LiBaAlSb2 (I-4m2); SOGGA11; average volume per atom 28.3 Å^3/atom
CoPt2 (Immm), on the lattice of RhPt2; optB86b-vdW; electronic density of states near the Fermi level (within about 0.2 eV) 1.065 states/eV per atom; average electron speed at the Fermi level 3.474 10⁵ m/s; spin polarisation in the vicinity of the Fermi level -44.18 %; max. atomic spin moment m_s 1.981 Bohr magnetons